| Crystal | System | Theory | Remark | Length of the C–H bond [Å] | Shortest C–O bond [Å] | d<sub>max</sub>(C–O) [Å] | Height z (z = 0 at the top heavy atom of the adsorbate-free surface) [Å] |
|---|---|---|---|---|---|---|---|
| OH-terminated α-cristobalite SiO<sub>2</sub>(101) bearing 4.9 single Si–OH groups per square nanometer | C atom (in C3H7O2Si; bonded to H and 2 O) of the adsorbed product of the step O-SiMe2(NMe2)* + HCOOH → O-SiMe2(O2CH)* + HNMe2 (earlier: SiMe2(NMe2)2 binds at O-H and loses NMe2 as HNMe2), coverage 0.61 per nm² | r2SCAN+rVV10 | the product may have lower forms | 1.10 | 1.22 | 1.31 | 2.0 |